DFT results

formula & functional & remark & specific resistance [fΩ m²] & electron reflection coefficient R (mean) [%] & areal Landauer conductance [×10¹⁵ S/m²] \\
\hline
(22-41) TB in TaN (WC structure) & PBEsol + Landauer transport & the same calculation in r2SCAN missed its lab check on pure metals' clean boundaries; sensitive to the cell, as the crystal has few channels & 59.1 & 72.6 & 0.01227 \\